When the (11-20) surface of TiNbCN in R3m (9.2 Å film) is calculated with GGA-PBEsol, the density of states within about 0.2 eV of the Fermi level is 0.363 states/eV per atom.

We ran GGA-PBE on orthorhombic ordered Nb$_{0.5}$Ta$_{0.5}$ in No. 65 and found that its density of states within about 0.2 eV of the Fermi level is 1.379 states/eV per atom and its mean Fermi velocity is 5.446 10⁵ m/s.

We ran GGA-PBEsol on the (100) facet of VO$_2$(R) (9.1 Å thick) and found that its density of states within about 0.2 eV of the Fermi level is 0.416 states/eV per atom, its spin polarisation near the Fermi level is 87.71 % and its largest spin moment on one atom is 0.967 μB.

We ran r²SCAN on the orthorhombic Mo$_3$TiN$_2$ (010) surface in No. 44 (6.3 Å thick) and found that its density of states within about 0.2 eV of the Fermi level is 0.586 states/eV per atom.

We ran GGA-PBEsol on a (111) film of PdNi$_3$ (thickness ≈ 8 Å, Co substituted for the outermost Ni) and found that its density of states within about 0.2 eV of the Fermi level is 1.302 states/eV per atom, its spin polarisation near the Fermi level is -78.11 % and its largest spin moment on one atom is 1.941 μB.

We ran PBE+rVV10L on the orthorhombic WVSi$_4$ (010) surface in No. 65 (3.9 Å thick) and found that its density of states within about 0.2 eV of the Fermi level is 1.189 states/eV per atom.

When the tetragonal AuPt (101) surface in No. 123 (9.1 Å thick) is calculated with GGA-PBE, the density of states within about 0.2 eV of the Fermi level is 0.950 states/eV per atom.

We ran DFT-LDA on the (110) surface of CoCuAl in I4mm (10.0 Å film) and found that its density of states within about 0.2 eV of the Fermi level is 0.771 states/eV per atom.

When the monoclinic Mo$_4$Nb$_3$ (110) surface in No. 12 (13.1 Å thick) is calculated with GGA-PBEsol, the density of states within about 0.2 eV of the Fermi level is 0.748 states/eV per atom.

We ran GGA-PBEsol on the hexagonal ordered Hf$_{0.25}$Zr$_{0.75}$ (11$\bar{2}$0) surface in No. 187 (6.4 Å thick) and found that its density of states within about 0.2 eV of the Fermi level is 1.440 states/eV per atom.

We ran DFT-LDA on the orthorhombic ordered NbAs$_{0.5}$P$_{0.5}$ (010) surface in No. 44 (5.1 Å thick) and found that its density of states within about 0.2 eV of the Fermi level is 0.942 states/eV per atom.

We ran GGA-PBE on the hexagonal CuS (0001) surface (13.7 Å thick) and found that its density of states within about 0.2 eV of the Fermi level is 0.240 states/eV per atom.

When a (110) film of AlNi (thickness ≈ 8 Å, Ga substituted for the outermost Al) is calculated with GGA-PBEsol, the density of states within about 0.2 eV of the Fermi level is 0.521 states/eV per atom.

When the face-centered cubic Ti (001) surface (14.2 Å thick) is calculated with GGA-PBEsol, the density of states within about 0.2 eV of the Fermi level is 1.920 states/eV per atom.

When the fluorite-type TiH$_2$ (110) surface (4.6 Å thick) is calculated with WC, the density of states within about 0.2 eV of the Fermi level is 0.580 states/eV per atom.

When tetragonal RuHfSr$_2$O$_6$ in No. 87 is calculated with GGA-PBE, the density of states within about 0.2 eV of the Fermi level is 0.284 states/eV per atom, the spin polarisation near the Fermi level is -99.17 % and the largest spin moment on one atom is 1.085 μB.